optB86b-vdW predicts that Au-site Cd (Cd_Au) in Y₃Ru₂Au (P4/mmm) (1 out of 4) (remark: doubtful: it includes the strain energy of another functional's geometry) has a ΔE_sub of 1.1 eV.
r2SCAN+SOC predicts that Mg-site Au (Au_Mg) in Mg₂Pb₅Se₇ (P1̄) (1 out of 4) (remark: doubtful: it includes the strain energy of another functional's geometry) has a ΔE_sub of 3.3 eV.
r2SCAN+rVV10 gives Fe substituting for Ni (12-fold site) in Ni4GeSi (P4mm) (1 in 16) (remark: doubtful: it includes the strain energy of another functional's geometry) a ΔE_sub of 1.4 eV.
r²SCAN predicts that B-site C (C_B) in VW₂B₂ (P4/mbm) (1 out of 12) has a ΔE_sub of 2.1 eV.
GGA-PBEsol gives As substituting for Te (site 2 of 2) in Ge7S3Se2Te2 (P1) (1 in 4) a ΔE_sub of 0.3 eV.
optB88-vdW gives Sc-site Lu (Lu_Sc) (5-fold site) in Sc₅Te₃ (P3̄1m) (1 out of 30) (remark: doubtful: it includes the strain energy of another functional's geometry) a ΔE_sub of 0.2 eV.
r²SCAN predicts that As substituting for Se (site 2 of 2) in Pb3SSeTe (P3m1) (1 in 6) (remark: doubtful) has a ΔE_sub of 1.7 eV.
HSE predicts that Ba-site Bi (Bi_Ba) in K2NiF4-type Ba₂ZrO₄ (1 out of 10) has a ΔE_sub of 5.5 eV.
r2SCAN+D3(BJ)-ATM+SOC gives Al-site Ga (Ga_Al) in La₄AgZn₂Al (R3̄m) (1 out of 4) (remark: doubtful: it includes the strain energy of another functional's geometry) a ΔE_sub of -0.5 eV.
r²SCAN gives K-site Ca (Ca_K) (14-fold site) in K₅PdO₂I (P4/mmm) (1 out of 20) a ΔE_sub of -0.5 eV.
HSE gives Co-site Rh (Rh_Co) (next to 5 Hf and 2 Zr) in Hf₃ZrCo₂ (Pmc2₁) (1 out of 8) (remark: doubtful: it includes the strain energy of another functional's geometry) a ΔE_sub of -1.9 eV.
rev-vdW-DF2 gives Se-site P (P_Se) (site 1 of 4) in 4Ha-NbSe₂ (1 out of 24) a ΔE_sub of 1.3 eV.
r²SCAN predicts that O substituting for N in Ti7GaN2 (Fm-3m) (1 in 8) has a ΔE_sub of -1.7 eV.
r2SCAN+rVV10 predicts that S-site Si (Si_S) (site 3 of 3) in Ta₂PdS₆ (C2/m) (1 out of 18) (remark: doubtful: it includes the strain energy of another functional's geometry) has a ΔE_sub of 2.8 eV.
r²SCAN predicts that P-site As (As_P) in Zr₅P₂S₄ (R3̄m) (1 out of 6) (remark: doubtful: it includes the strain energy of another functional's geometry) has a ΔE_sub of 0.7 eV.
SCAN predicts that Mg substituting for Na (site 3 of 3) in Na3InCl6 (R3) (1 in 9) (remark: doubtful: it includes the strain energy of another functional's geometry) has a ΔE_sub of 0.6 eV.